Sb3 Sc1 Se6 (R-3m), ordered, space group R3m, 0% unlike pairs by rev-vdW-DF2 → total energy with respect to the R3m configuration with 17% unlike-atom pairs 2.024 meV/atom